DFT results

- Sr9Cu2Zn4O14 [C2/m]: DFT (r2SCAN) isochoric specific heat at 298 K 0.443 J/(g K)
- KGdP2O7·2H2O [P21/c]: DFT (r2SCAN) isochoric specific heat at 298 K 0.633 J/(g K)
- CoGa2TiO6 [R3]: r2SCAN+U isochoric specific heat at 298 K 0.550 J/(g K)
- ordered In0.875Al0.125Sb [F-43m]: r2SCAN+rVV10 isochoric specific heat at 298 K 0.212 J/(g K)
- CuSn(NH3)2(OH)6 [P-1]: r2SCAN+rVV10 isochoric specific heat at 298 K 0.819 J/(g K)
- BaAlGeH [P3m1]: DFT (r2SCAN) isochoric specific heat at 298 K 0.315 J/(g K)
- Rb2CrO4 [Pnma]: DFT (r2SCAN) isochoric specific heat at 298 K 0.478 J/(g K)
- wakefieldite (YVO4): DFT (r2SCAN) isochoric specific heat at 298 K 0.542 J/(g K)
- WMoSeS3 [P3m1]: r2SCAN+rVV10 isochoric specific heat at 298 K 0.283 J/(g K)
- CoSeO4·H2O [C2/c]: r2SCAN+U isochoric specific heat at 298 K 0.634 J/(g K)
- K3PS4 [Pnma]: r2SCAN+rVV10 isochoric specific heat at 298 K 0.647 J/(g K)
- manganite (MnO(OH)): r2SCAN+U isochoric specific heat at 298 K 0.671 J/(g K)